Computed values

* α-cristobalite SiO2(101) with 4.9 single silanols per nm², band of the O-H stretch of weakly hydrogen-bonded OH bonded to Si (the higher in wavenumber of 2 such; 4 modes per cell), 1.6 nm² cell: HSE06-D3(BJ) bond length averaged over the stretching bonds 0.960 Å